DFT results

formula	space group	method	result
Ag2ZnBr3Cl	Pmn21	r2SCAN+rVV10	crystallographic density D_x 4.89 g/cm³; decomposition energy ΔE_d (compound minus competing phases) 43 meV per atom; energy of cohesion 2.70 eV atom⁻¹
GaLi3	P63/mmc, hexagonal	DFT (r2SCAN)	crystallographic density D_x 2.28 g/cm³; decomposition energy ΔE_d (compound minus competing phases) 60 meV per atom; energy of cohesion 2.08 eV atom⁻¹; DOS at E_F 0.42 per eV per atom
CaP4	P21/c, monoclinic	DFT (r2SCAN)	crystallographic density D_x 2.35 g/cm³; energy of cohesion 3.72 eV atom⁻¹
Ba3BO3P	P63/mmc, hexagonal	DFT (r2SCAN)	crystallographic density D_x 4.65 g/cm³; decomposition energy ΔE_d (compound minus competing phases) -34 meV per atom; energy of cohesion 5.53 eV atom⁻¹
Cs3Sc2Cl9	R-3c	r2SCAN+rVV10	crystallographic density D_x 3.28 g/cm³; decomposition energy ΔE_d (compound minus competing phases) -47 meV per atom; energy of cohesion 4.16 eV atom⁻¹
antiperovskite PbLa3C	-	DFT (r2SCAN)	crystallographic density D_x 7.30 g/cm³; decomposition energy ΔE_d (compound minus competing phases) -26 meV per atom; DOS at E_F 0.49 per eV per atom
RbAl3Te5	Cm	DFT (r2SCAN)	crystallographic density D_x 4.17 g/cm³; decomposition energy ΔE_d (compound minus competing phases) 29 meV per atom; energy of cohesion 3.26 eV atom⁻¹
Ti2PN	P63/mmc, hexagonal	DFT (r2SCAN)	crystallographic density D_x 4.81 g/cm³; decomposition energy ΔE_d (compound minus competing phases) 59 meV per atom; energy of cohesion 5.96 eV atom⁻¹; DOS at E_F 0.21 per eV per atom